{"compound": "diamond cubic Si", "space_group": "Fd-3m", "system": "Zn on Si's site next to interstitial Cr, charge 0, spin 2, about Cs symmetry, nucleus: Si with 4 Si at 2.33 to 2.42 Å and 1 Cr at 2.54 Å, 2.54 Å from the atom with the most spin, mean of 2 alike", "method": "r2SCAN on HSE06 geometries", "remark": "the isotropic part lacks core polarization", "²⁹Si a_iso [MHz]": 7.20, "²⁹Si dipolar hyperfine coupling T (A∥ = a_iso + 2T) [MHz]": 1.11}
{"compound": "4H-silicon carbide", "space_group": "#186", "system": "Si antisite on the C site paired with substitutional vanadium on the Si site, 4H polytype, charge -1, spin 1, on the quasi-cubic site of C and the quasi-cubic site of Si, about C3v symmetry, nucleus: Si with 4 C at 1.83 to 1.94 Å and 1 V at 2.64 Å, 2.64 Å from the atom with the most spin, mean of 3 alike", "method": "r2SCAN on HSE06 geometries", "remark": "the isotropic part lacks core polarization", "²⁹Si a_iso [MHz]": -8.87, "²⁹Si dipolar hyperfine coupling T (A∥ = a_iso + 2T) [MHz]": -0.52}
{"compound": "β-Si3N4", "space_group": "P63/m", "system": "Tc on Si's site, charge 0, spin 1/2, about Cs symmetry, nucleus: Si with 4 N at 1.71 to 1.75 Å, 3.01 Å from the atom with the most spin, mean of 2 alike", "method": "r2SCAN on HSE06 geometries", "remark": "the isotropic part lacks core polarization", "²⁹Si a_iso [MHz]": 2.46, "²⁹Si dipolar hyperfine coupling T (A∥ = a_iso + 2T) [MHz]": -0.72}
{"compound": "zinc-blende Si0.5Ge0.5", "system": "substitutional Ir on the Si site, an ordered alloy, charge 0, spin 1/2, about C3v symmetry, nucleus: Si with 4 Ge at 2.40 Å, 7.93 Å from the atom with the most spin, mean of 3 alike", "method": "r2SCAN on HSE06 geometries", "remark": "rough, as it's sensitive to the k-mesh; the isotropic part lacks core polarization", "²⁹Si a_iso [MHz]": -6.37, "²⁹Si dipolar hyperfine coupling T (A∥ = a_iso + 2T) [MHz]": -1.16}